Q: What does r2SCANh give for Bi2TiO5 in Cmc21?
A: The magnetic moment is 0.00 μB/atom.

Q: What does PBEsol give for Mn2AlB2 MAB phase in Cmmm?
A: The B_0 is 240 GPa.